compound, symmetry, method, remark, magnetic moment per atom [μB per atom]
CdPb3Br8, "P6_3mc, hexagonal", HSE06+D3, -, 0.0
Pd3Cd, P63/mmc, r2SCAN meta-GGA, -, 0.0
MgIn2O4, Imma, r2SCAN meta-GGA, -, 0.0
AlMgLiTeO6, "R3, rhombohedral", r2SCAN meta-GGA, -, 0.0
Ca2BN2H, "I4/mmm, tetragonal", r2SCAN0, -, 0.0
BSe, "C2/m, monoclinic", HSE06+D3, -, 0.0
Li2Pt3P, P4332, r2SCAN meta-GGA, -, 0.0
Ir2YLa3, "R-3m, rhombohedral", r2SCAN meta-GGA, the magnetic order is undecided, 0.1